{"formula": "Cu3O4Sr", "sg": "Cmmm", "xc": "DFT (r2SCAN)", "Pugh ratio (K/G)": 2.13, "compressional wave velocity [km s⁻¹]": 5.47, "v_t [km s⁻¹]": 2.94, "Debye sound velocity v_D [km s⁻¹]": 3.28, "Θ_D [K]": 413, "theoretical minimum κ_L [W/(m K)]": 1.1}
{"formula": "YZn2P2", "sg": "P-3m1", "xc": "DFT (r2SCAN)", "remark": "metallic, and in good metals electrons carry most of the heat", "Pugh ratio (K/G)": 2.20, "compressional wave velocity [km s⁻¹]": 5.36, "v_t [km s⁻¹]": 2.85, "Debye sound velocity v_D [km s⁻¹]": 3.19, "Θ_D [K]": 359, "theoretical minimum κ_L [W/(m K)]": 0.88}